compound  space group  system  theory  remark  result
MnFe9CoPt  P4mm  Ag substituting for Fe (site 2 of 6), 1 in 18  DFT (LDA)  doubtful  total magnetization of the cell 52.24 μ_B
monoclinic Sc4AsTeSe3  No. 8  -  DFT-PBEsol  -  volume 22.5 Å3/atom
VMoC  P3m1  (11-20) surface, 7.4 Å film  HSEsol  doubtful: it includes the strain energy of another functional's geometry  specific surface energy 3.89 J/m2
tetragonal RhMo2Ta3  No. 123  W_{Mo}, 1 in 8  DFT (LDA)  -  DOS within ~0.4 eV of EF 0.658 states/eV per atom
PdNi7  P4/mmm  -  DFT (r2SCAN)  -  DOS within ~0.4 eV of EF 1.193 states/eV per atom; spin polarization near EF -74.30 %; highest spin moment of any atom 0.836 μ_B
tetragonal Pt4Rh4Mo  No. 139  neutral V_{Pt}, 27-atom cell, from the pure elements  SevenNet-l3i5 (machine-learned potential)  -  formation enthalpy 1.25 eV
gahnite (Al2ZnO4)  -  S_{O}, 1 in 16  HISS  -  theoretical max. energy gap near EF 5.578 eV; theoretical E_gap (HOMO-LUMO) 5.578 eV
antifluorite Mg2Ge  No. 225  Y_{Mg}, 1 in 32  optB86b-vdW  doubtful: it includes the strain energy of another functional's geometry  ΔE_sub -0.31 eV